Calculated properties

orthorhombic RbTaWO$_{6}$ (rubidium tantalum tungsten oxide) [Imma] by r2SCAN -> magnetic moment per atom 0.00 Bohr magnetons per atom
hexagonal Gd$_{3}$CoGa$_{5}$ intermetallic [P$\bar{6}$2m] by r2SCAN -> magnetic moment per atom 0.00 Bohr magnetons per atom
Co3In2S2 [R-3m] by r2SCAN -> ΔE$_{f}$ -0.33 eV atom⁻¹
orthorhombic LaRu$_{3}$Si$_{2}$ (lanthanum ruthenium silicide) [Cccm] by r2SCAN -> magnetic moment per atom 0.00 Bohr magnetons per atom